DFT results

(001)-oriented rock-salt InN surface, 7.0-Å-thick slab | revPBE+D3(BJ) | WF: 4.10 eV
B₂Al₂AsPSb₂ (space group R3m) | MACE-MPA-0 (machine-learned potential) | ΔH_f: -0.02 eV atom⁻¹
(112̄0)-oriented ZrNbN₂ surface (space group P6̄m2), 9.2-Å-thick slab | PET-OMat-S (machine-learned potential) | surface energy per unit area: 2.11 J m-2
Ga₃AlO₆ (space group Cm), neutral O vacancy (site 2 of 6), 30-atom supercell, elemental reference states | SevenNet-0 (machine-learned potential) | formation energy: 4.62 eV
(001)-oriented HfZrO₄ surface (space group P2₁), 10.5-Å-thick slab | DFT (PBE) | electron affinity (EA): 1.57 eV
Li₄V₂MoWO₈ (space group P1̄) | DFT (r2SCAN) | D(E) averaged from about 0.4 eV below to about 0.4 eV above E_F: 0.375 states/eV per atom | mixing energy relative to Li₂VMoO₄ and Li₂VWO₄ in the C2/m structure: -2.217 meV atom⁻¹
GaTe (space group R3m), sheet, 2 layers | PBE+D3(BJ) (remark: doubtful) | electron affinity (EA): 4.00 eV
Sn3S4Se2 (space group Cm) | PBE+D3(BJ) | harmonic average of the effective mass of holes over crystal directions: 1.111 mₑ
PdNiGeSi (space group Pmm2), Sn substituting for Ge, 25% Sn | DFT (PBE) | D(E) averaged from about 0.4 eV below to about 0.4 eV above E_F: 0.325 states/eV per atom
Hf₃SSe₅ (space group R3) | rev-vdW-DF2 | m_e*: 0.44 mₑ
TaNbO₃ (space group Cm), neutral O self-interstitial, 30-atom supercell, elemental reference states | SevenNet-0 (machine-learned potential) | formation energy: -1.23 eV
VCrF6 (space group R-3) | DFT-LDA (remark: doubtful: it includes the strain energy of another functional's geometry) | mixing energy relative to VF₃ and CrF₃ in the R3̄c structure: 10.18 meV atom⁻¹
InGaSe2 (space group P-3m1) | revPBE+D3(BJ) (remark: doubtful: it includes the strain energy of another functional's geometry) | ΔH_f: -0.50 eV atom⁻¹
(110)-oriented GeSe₂ surface (space group I4̄2d), 10.7-Å-thick slab | DFT (PBE) | surface energy per unit area: 0.40 J m-2
Ti₂Cl₃IBr₂ (space group Pm) | PBE+D3(BJ) | mean separation ⟨d⟩ between iodine and its 2 closest neighbors: 2.767 angstrom | mean separation ⟨d⟩ between bromine and its 2 closest neighbors: 2.563 angstrom
Fe, (110)-cut slab, approx. thickness 10 Å, Ru instead of the outermost Fe | DFT (PBEsol) | magnetic moment per atom: 1.49 μ_B/atom